Simulation summary

| Crystal | Space group | Case | Method | Remark | Result | measured |
|---|---|---|---|---|---|---|
| tetragonal KCuS | I4/mmm, #139 | - | HSE06 | - | computed E_gap 2.7 eV | - |
| LiCdBi | F-43m | - | r2SCAN+D4 | - | heat of formation -0.3 eV per atom | - |
| monoclinic Ba₂WS₅ | P2₁/c, #14 | - | r2SCAN+rVV10 | - | net spin moment 0.0 μB/atom | - |
| orthorhombic Cs₃CaInSn₃ | Pnma, #62 | (001) surface | r2SCAN | - | surface formation energy 0.2 J/m^2 | - |
| β-tellurium(IV) oxide | Pbca, #61 | - | r2SCAN+D4 | - | ρ 5.73 g/cm³; energy relative to competing phases -59 meV atom⁻¹ | density 5.91 g/cm³ (tellurite) |
| Na6Mn2AlO3F7 | P3m1 | - | r2SCAN+U | - | net spin moment 0.0 μB/atom | - |
| rhombohedral Al₂CO (aluminium monoxycarbide) | R3̄m, #166 | - | r2SCAN | - | shear modulus G 137 GPa; Young's modulus (Y) 335 GPa | - |
| orthorhombic CsSrI₃ (cesium strontium iodide) | Cmcm, #63 | - | r2SCAN | - | ρ 4.11 g/cm³; energy relative to competing phases -11 meV atom⁻¹; atomization energy per atom 3.17 eV per atom | CsSrI3 (Cmcm): density 4.25 g/cm³ (single crystal, Eu-doped) |
| monoclinic Cu₂CrVO₄ | P2/m, #10 | reaction: anode_Li | the RPA on a reaction (on r2SCAN's orbitals, with some energies from r2SCAN) | from its rivals | V_avg (RPA, vs. Li, lower cutoff 0.05 V) 1.14 V | - |
| NaCoH4 | Imma | - | r2SCAN | - | weight fraction released as H₂ in the first step 2.35 % | - |
| monoclinic ZrSiO₄ (zirconium(IV) silicate) | P2/c, #13 | - | r2SCAN | - | net spin moment 0.0 μB/atom | - |
| trigonal TiCo₅Bi | P3̄, #147 | - | r2SCAN | the magnetic order is undecided | maximum magnetic moment on an individual atom 1.95 μB; magnetic polarization J 0.85 T; magnitude of the spin polarisation of the Fermi-level density of states 57 %; min(E_non-FM) − EFM 0.0 meV per magnetic atom | - |
| tetragonal KV₂NSe₂ | P4/mmm, #123 | - | r2SCAN | - | heat of formation -1.2 eV per atom | - |
| BaMgGe | P4/nmm | - | r2SCAN | - | shear modulus G 25 GPa; Young's modulus (Y) 60 GPa | - |
| trigonal Mo₃ReO₁₂ | P31m, #157 | - | r2SCAN+U | - | ρ 4.63 g/cm³; energy relative to competing phases 40 meV atom⁻¹; density of states at the Fermi level 0.13 per eV per atom | - |
| MoOF2 | C2 | - | r2SCAN+U | - | ρ 3.85 g/cm³; energy relative to competing phases 71 meV atom⁻¹ | - |
| Zr3MoN5 | C2/m | - | r2SCAN | - | heat of formation -1.5 eV per atom | - |
| orthorhombic Li₆Nb₄Mn₅H₃₀ | Imm2, #44 | - | r2SCAN | - | ρ 4.00 g/cm³; energy relative to competing phases 19 meV atom⁻¹; atomization energy per atom 2.91 eV per atom; density of states at the Fermi level 0.12 per eV per atom | - |
| Co2O(PO4) | C2/c | - | r2SCAN | - | net spin moment 0.0 μB/atom | - |
| monoclinic Nb₃V₂Te₄ | Cm, #8 | - | r2SCAN | - | net spin moment 0.0 μB/atom | - |
| triclinic Cu₃SnO₅ | P1, #1 | - | HSE06+D3 | - | maximum magnetic moment on an individual atom 0.74 μB; magnetic polarization J 0.00 T; min(E_non-FM) − EFM -28 meV per magnetic atom | - |
| FeCo4Pt | P-6 | - | r2SCAN | - | cell volume per atom 12 Å³/atom | - |
| tetragonal AgCu₂SbS₄ | I4̄2m, #121 | (101) surface | r2SCAN+rVV10 | - | surface formation energy 0.5 J/m^2 | - |
| orthorhombic Zr₃O | Cmmm, #65 | (111) surface | r2SCAN | - | surface formation energy 1.9 J/m^2 | - |